Computed values

Calculations on orthorhombic CaGeS<sub>2</sub> (Pmn2<sub>1</sub>) with r2SCAN meta-GGA yield a ΔE<sub>hull</sub> of 121 meV atom⁻¹, an atomization energy per atom of 4.25 eV atom⁻¹ and a mass per unit volume of 3.32 g/cm^3.
Calculations on orthorhombic Ba<sub>5</sub>P<sub>2</sub>OS (Cmc2<sub>1</sub>) with r2SCAN+rVV10 yield a principal EFG component V<sub>zz</sub> at the O site of 1.99 ×10²¹ V/m², an EFG asymmetry parameter η at the O site of 0.41, a magnitude of e²qQ/h at the O site of 1.23 MHz, a position of the highest-frequency peak in the oxygen NQR spectrum of 0.358 MHz, a principal EFG component V<sub>zz</sub> at the S site of -0.60 ×10²¹ V/m² and an EFG asymmetry parameter η at the S site of 0.42.
With r2SCAN meta-GGA, we obtain for hexagonal GaZnEr (P6<sub>3</sub>mc) an average net Bader charge per Er atom of 1.51 e, an average net Bader charge per Zn atom of -0.58 e and an average net Bader charge per Ga atom of -0.93 e.
With r2SCAN meta-GGA, we obtain for orthorhombic ZnNi<sub>5</sub> (Cmmm) a σ<sub>abs</sub>/V for a small spherical nanoparticle in water at λ = 400–700 nm of 17 μm²/μm³ and a σ<sub>abs</sub>/V for a small spherical nanoparticle in water at λ = 700–1350 nm of 3.4 μm²/μm³.
With r2SCAN meta-GGA, we obtain for orthorhombic Fe<sub>2</sub>Na<sub>3</sub>Se<sub>4</sub> (Pnma) a separation of the two highest valence bands in the VBM spin channel of 0.00 eV.
Calculations on orthorhombic GaPdAgO<sub>4</sub> (Imma) with r2SCAN + spin-orbit coupling yield a r2SCAN gap with SOC of 0.40 eV.
Calculations on monoclinic NpMnNa<sub>2</sub>Se<sub>4</sub> (P2/m) with r2SCAN meta-GGA yield a mean atoms-in-molecules (AIM) basin volume for Na of 9.6 Å3, a mean atoms-in-molecules (AIM) basin volume for Mn of 13.2 Å3, a mean atoms-in-molecules (AIM) basin volume for Np of 20.1 Å3 and a mean atoms-in-molecules (AIM) basin volume for Se of 35.7 Å3.
Calculations on triclinic C<sub>11</sub>H<sub>12</sub>OS<sub>2</sub> (P-1) with r2SCAN+rVV10 yield an average net Bader charge per C atom of -0.01 e, an average net Bader charge per H atom of 0.10 e, an average net Bader charge per O atom of -1.19 e and an average net Bader charge per S atom of 0.06 e.